Simulation summary

formula, space group, method, bulk modulus [GPa]
Mo2AlC MAX phase, P63/mmc, DFT (PBEsol), 209
Zn15PtO16, #8, DFT (r2SCAN), 138
AgCd2AlTe4, I-42m, DFT (r2SCAN), 43
Zr8C4N3, #12, DFT (PBEsol), 226
PbRu3O8, #71, DFT (r2SCAN), 218
La4GaI5, #12, r2SCAN+rVV10, 24
AlHf3N2, #194, DFT (r2SCAN), 193
ScMoO2, C2/c, r2SCAN+U, 141